DFT results

1. ordered MgS0.25Se0.75 [Pmmm, No. 47]: DFT (LDA) computed E_g (direct) 1.600 eV
2. Na2ZrBr6 (sodium zirconium bromide) [Fm-3m, No. 225]: r²SCANh computed E_g (direct) 3.638 eV
3. tetragonal zirconia, under 5 GPa pressure: DFT-PBEsol computed E_g (direct) 4.103 eV [measured: ZrO2 (tetragonal, P42/nmc): smallest direct gap 5.87 eV (film, nanostructure, 5 nm layers in Al2O3 nanolaminate, Al2O3 absorption subtracted, optical transmission and reflection)]
4. LiHfIrGe (lithium hafnium iridium germanide) [F-43m, No. 216], [001], [110] shear strain component = +4.5%: hybrid DFT (HSE06) computed E_g (direct) 2.051 eV
5. MgZn2S2Te [P3m1, No. 156]: HISS computed E_g (direct) 1.841 eV
6. zinc-blende gallium nitride: WC computed E_g (direct) 1.662 eV [measured: band gap 3.3 eV (zincblende, direct)]
7. P2Se3 (diphosphorus triselenide) [P-3m1, No. 164]: HSE06+D3(BJ) computed E_g (direct) 0.750 eV
8. Au2S (gold(I) sulfide) [Pn-3m, No. 224], uniaxially strained by +1.6% along [111], zero transverse strain: DFT-PBEsol computed E_g (direct) 2.014 eV
9. orthorhombic zirconium molybdate, -1% uniaxial strain parallel to [010]: DFT-PBEsol computed E_g (direct) 3.278 eV
10. AlNbO4 (aluminum niobate) [F-43m, No. 216], same cell size and shape as AlVO4: hybrid DFT (HSE06) computed E_g (direct) 6.688 eV
11. 2H delafossite silver aluminate, +1.5% equibiaxial strain in (11-20): GAM computed E_g (direct) 1.905 eV
12. Ge3Si2C3 [Fmm2]: hybrid DFT (HSE06) computed E_g (direct) 1.100 eV